Crystal & Space group & System & Theory & Remark & Result \\
\hline
(2×1) Si(100) with H on every dimer atom, one each & - & etch step (*Si)2(*SiH)SiH + HF(g) + H2O(g) → (*Si)2SiHF + *SiH2 + H2O(g) (HF breaking the Si-Si dimer bond, with H2O as the proton's relay), in-plane supercell area: 1.18 nm2 & RPBE//r2SCAN+rVV10 & not checked against measurements & co-adsorption energy of both molecules before reaction (negative if bound) -0.20 eV; net reaction energy including product desorption, relative to the separated reactants -0.75 eV; reaction energy with products still adsorbed, relative to the separated reactants -0.69 eV; reaction energy of the product desorption step -0.07 eV \\
second reaction intermediate (IM2) in the aqueous-phase Ga–O scission of the Ga$_2$O$_3$ model cluster GaF$_2$(H$_2$O)-OGa(OH)$_2$(H$_2$O) by H$_3$PO$_4$ & - & 3 further explicit waters, etchant at 1 mol/L, a path on which the metal first binds the new group; at this point: with the bond whole and a new group other than water on the metal & ωB97M-V/SMD//B3LYP-D4 & - & Wiberg index of the scissile Ga–O bond to the leaving group 0.40; IAO-derived charge of the gallium center 1.35 e; IAO-derived partial atomic charge on the O being displaced -0.81 e \\
a-InGaZnO (In:Ga:Zn = 2:1:1) & - & O atom (bonded to 2 In and 1 Ga; 2.94 Å from the defect) at interstitial H (charge -1; as a hydroxyl; nearest metals Ga at 2.4 Å, In at 2.5 Å, In at 2.6 Å, Zn at 2.7 Å and In at 3.0 Å) & r²SCAN & such values missed their lab check; a learned potential made the glass; it may ionize in a larger cell; metals trap two of the electrons, and in HSE06 such forms are almost never as stable as charge +1 & NQCC C_Q for ¹⁷O 4.81 MHz; EFG tensor asymmetry 0.11 \\
charge-compensated wurtzite Ga$_{0.75}$Sc$_{0.25}$N with 2.08% of the cation sites and 2.08% of the N sites vacant & - & fully relaxed Ga$_{35}$Sc$_{12}$N$_{47}$ supercell, one special quasi-random structure & r2SCAN+rVV10 & - & lattice parameter a 3.271 Å; unit-cell dimension along the c axis 5.208 Å \\
ZrC & Fm-3m, #225 & Ru$_{\mathrm{Zr}}$ center, rich limits from the elemental reference phases or the onset of spontaneous vacancy formation, neglecting secondary compound phases & RPBE on r2SCAN geometries & not checked against measurements & dissolution energy of Ru from bulk Ru (Zr-rich) 3.10 eV; dissolution energy of Ru from bulk Ru (C-rich) 2.23 eV \\
SiI$_3$OH(ads) on Mo$_3$Si(110) with Si termination & - & - & optB88-vdW//rev-vdW-DF2 & the same calculation in rev-vdW-DF2 missed its lab check on binding energies & harmonic free energy of adsorption at 10 Pa and 200 °C -0.91 eV; harmonic free energy of adsorption at 10 Pa and 300 °C -0.62 eV; harmonic free energy of adsorption at 10 Pa and 400 °C -0.34 eV \\
ordinary oxygen site in the vicinity of the interface of amorphous Al$_2$O$_3$ on amorphous InGaZnO$_4$ & - & 1.2 Å into the amorphous Al2O3 from interface 1, total charge +1, reaction: O-H → H on another O, sought towards the channel's middle & r²SCAN & one path at one site in one model; the products have a lower arrangement; only H's modes are counted; not checked against measurements & ΔE$_{ZPE}$‡ (forward, H) -0.135 eV; ZPE correction to the forward barrier (D) -0.096 eV; change in reverse barrier height due to zero-point energy, H case -0.137 eV; zero-point vibrational energy correction to the reverse activation barrier, deuterium isotope -0.097 eV; reaction-energy shift from zero-point motion for ¹H 0.002 eV; zero-point energy contribution to ΔE of reaction, with deuterium 0.001 eV \\
aminated monoclinic HfO$_2$(001), with 3.8 bridging NH$_2$ and 3.8 bridging OH per nm² & - & etch step *Hf + *OH + HBr(g) → *Hf-Br + H2O(g) (HBr turning OH into H2O), in-plane supercell area: 1.06 nm2 & r2SCAN+rVV10 & not checked against measurements; a lower path may exist; the surface is metastable, as it has a lower form & E(TS) − E(adsorbed state) 0.06 eV; relative energy of the transition state, with the separated reactants as zero -0.27 eV \\
interstitial O in non-crystalline InGaZnO$_4$ & - & site forming a peroxide in charge state 0, one O bonded to Ga (1.91 Å) and In (2.63 Å), the other to two In (2.17 and 2.24 Å) & HSE06 (relaxed in HSE06) & a learned potential made the glass; not checked against measurements, and a related check on crystals missed; one site in one model; includes a lasting rearrangement of the glass & (0/2−) defect level above the top of the valence band 1.39 eV \\
Ir & Fm-3m, #225 & freestanding 1.16 nm (100) film, number of atomic layers: 6, T: 300 K, transport axis: [011] & PBEsol + non-self-consistent spin-orbit coupling on rescaled r2SCAN geometries & not checked against measurements & width-normalized ballistic conductance 21.7 G₀/nm; ballistic Landauer conductance per cross-sectional area G/A 1.46 ×10¹⁵ S/m²; ratio of ballistic conductance per cross-sectional area to that of the bulk 0.752; conductivity normalised by its bulk value at the same constant τ 0.575 \\
gaseous PdCp(allyl) & - & name: (allyl)(cyclopentadienyl)palladium & ωB97M-V without VV10//ωB97X-D3(BJ) & - & dipole moment μ 1.45 D \\
Ti(CH3NCH2)(N(CH3)2) adsorbed on Si/Ti-terminated C54-TiSi2(131) (axes a < b < c) & - & - & rev-vdW-DF2 & this method missed its lab check & formation energy relative to Ti(s), CH$_4$(g), NH$_3$(g) and H$_2$(g) 0.30 eV \\